DFT results

r2SCAN+rVV10 run on R-3m PtCoO2(0001) on P212121 Ag2GeO3(001) (remark: this method failed a lab check: work of separation) finished: ideal work of separation = 2.96 J m-2
HSE06 + spin-orbit coupling run on junction between Ga₀.₇₅In₀.₂₅P and GaP₀.₆₂₅As₀.₃₇₅ (substrate: GaAs(001)) finished: barrier height for electrons going from Ga0.75In0.25P to GaP0.625As0.375 = -0.036 eV, barrier height for holes going from Ga0.75In0.25P to GaP0.625As0.375 = -0.201 eV, theoretical band gap of Ga0.75In0.25P = 1.919 eV, theoretical band gap of GaP0.625As0.375 = 1.682 eV
r2SCAN+rVV10 with HSE06 band edges run on Y₄C₅ (010) [Pbam]/WS₂ (0001) [P6₃/mmc] (remark: this method failed a lab check: a barrier's change between two metals on one substrate) finished: Ec − EF at the interface = 0.49 eV, EF − Ev at the interface = 1.01 eV
r2SCAN+rVV10 with HSE06 band edges run on PtGe (001) [Pnma]/AlAs (100) [F4̄3m] (remark: this method failed a lab check: a barrier's change between two metals on one substrate) finished: Ec − EF at the interface = 0.96 eV, EF − Ev at the interface = 1.02 eV
HSE06 + spin-orbit coupling run on junction between Sn₀.₀₃₁₂₅Si₀.₉₆₈₇₅ and Ge₀.₅₆₂₅Si₀.₄₃₇₅ (substrate: Si(001)) finished: barrier height for electrons going from Sn0.03125Si0.96875 to Ge0.5625Si0.4375 = 0.209 eV, barrier height for holes going from Sn0.03125Si0.96875 to Ge0.5625Si0.4375 = -0.447 eV, theoretical band gap of Sn0.03125Si0.96875 = 0.971 eV, theoretical band gap of Ge0.5625Si0.4375 = 0.733 eV
r2SCAN+rVV10 run on Pb (001) on β-YF3-structured YF₃ (001) (remark: this method failed a lab check: a work of adhesion's change between two substrates) finished: ideal work of separation = 0.37 J m-2, work of adhesion (limited to the metal's work of cohesion) = 0.37 J m-2, wetting angle = 102 deg
r2SCAN+rVV10 with HSE06 band edges run on SrZrO₃ (100) [Pm3̄m] with an AgAlS₂ (101) [I4̄2d] overlayer finished: barrier height for holes going from AgAlS₂ to SrZrO₃ = 1.35 eV, barrier height for electrons going from SrZrO₃ to AgAlS₂ = -0.30 eV
r2SCAN+rVV10 with HSE06 band edges run on OsP₂ (010) [Pnnm] with a KErTe₂ (0001) [R3̄m] overlayer (remark: 4f levels left out) finished: barrier height for holes going from KErTe₂ to OsP₂ = 1.58 eV, barrier height for electrons going from OsP₂ to KErTe₂ = 1.85 eV
r2SCAN run on 3C-SiC (100) with a RhAs overlayer finished: areal energy density of the interface = 0.97 J m-2
r2SCAN+rVV10 run on P-6m2 TaN(10-10) on P63/mmc AuSn(10-10) finished: ideal work of separation = 0.88 J m-2, shortest interatomic distance across the interface = 2.26 Å, contact potential = 1.18 eV
HSE06 with r2SCAN's spin-orbit shift run on W₀.₅Mo₀.₅S₂/ZrSeS heterobilayer finished: theoretical band gap of ZrSeS = 1.376 eV, theoretical band gap of W0.5Mo0.5S2 = 2.051 eV
r2SCAN+rVV10 run on P-6m2 ZrTe(10-10) on P63/mmc NiAs(10-10) finished: ideal work of separation = 0.40 J m-2, shortest interatomic distance across the interface = 3.07 Å, contact potential = -0.41 eV
r2SCAN+rVV10 run on Sn (100) on rock salt-structured CaO (001) finished: metal–substrate distance = 2.95 Å
r2SCAN run on AlGaSb₂ (110) with a Nb overlayer finished: areal energy density of the interface = 0.56 J m-2
r2SCAN run on TiN on AlN(000-1) finished: areal energy density of the interface = 1.28 J m-2
r2SCAN run on TiC on ZnTe(110) finished: areal energy density of the interface = 0.84 J m-2